DFT results

| Crystal | Space group | System | Theory | Result |
|---|---|---|---|---|
| TiSnS2 | R-3m | - | r²SCAN | bulk modulus B0 64 GPa |
| CuCd2GaTe4 | I-42m | - | an optimally tuned hybrid with spin-orbit coupling | calculated energy gap 1.52 eV |
| SrPt2O4 | I41/a | - | r²SCAN | net spin moment 0.00 Bohr magnetons per atom |
| SrAlSiN3 | P21 | - | a learned potential, on slabs that it relaxed and DFT didn't | average surface energy of the equilibrium crystal shape from slabs relaxed with a machine-learned potential rather than DFT 1.90 J m⁻²; surface area share of the dominant form in the equilibrium morphology (slabs relaxed by ML potential, not DFT) 25 %; flatness of the Wulff construction from slabs optimized with a machine-learned interatomic potential and not with DFT 1.447; elongation of the equilibrium crystal shape from slabs relaxed with a machine-learned potential rather than DFT 1.04; sphericity Ψ of the Wulff construction from slabs optimized with a machine-learned interatomic potential and not with DFT 0.91 |
| YRhO3 | Pnma | - | PBEsol | bulk modulus B0 206 GPa |
| Y2PdGe | P21/m | (1 0 0) facet | the study of adsorption in BEEF-vdW (on RPBE's structures) | standard deviation of the carbon adsorption energy over the BEEF-vdW ensemble 0.23 eV; Bayesian error estimate for the CH3 adsorption energy (BEEF-vdW) 0.17 eV; BEEF-vdW ensemble uncertainty in the adsorption energy difference between C and CH3 0.33 eV |
| InTi4N3 | P63/mmc | (10-10) facet | RPBE | DFT-RPBE adsorption energy E_ads of N -1.01 eV |
| Sr3OTe2 | C2/c | - | r²SCAN | calculated minimum direct band gap 2.92 eV |